{"formula": "the aqueous cleavage of the Ge-N bond of Ge(OH)3-NHGe(OH)3 (a cluster model of the oxidised surface of a nitride of Ge) by acid hydrolysis with H3O⁺", "case": "3 further explicit waters, etchant at 1 mol/L, associative path", "xc": "PBE0-D3(BJ)/SMD//B3LYP-D4", "remark": "this method missed its lab check; the change with temperature is unreliable; a lower path may exist", "log10 k (Eyring, per bond, k in s⁻¹, 80 °C, 1 M etchant)": 5.6, "log10 k (Eyring, per bond, k in s⁻¹, 160 °C, 1 M etchant)": 4.7}